First-principles data

| Formula | System | Functional | Remark | Smallest-magnitude ¹¹⁹Sn A-tensor principal component [MHz] | Principal ¹¹⁹Sn hyperfine coupling constant of intermediate magnitude [MHz] | Largest-magnitude ¹¹⁹Sn A-tensor principal component [MHz] |
|---|---|---|---|---|---|---|
| rutile SnO2 | V(Sn), charge -3, spin 1/2, about C1 symmetry, nucleus: Sn with 6 O at 2.04 to 2.08 Å, 3.97 Å from the atom with the most spin | HSE06 | the isotropic part lacks core polarization | 20.3 | 21.1 | 21.4 |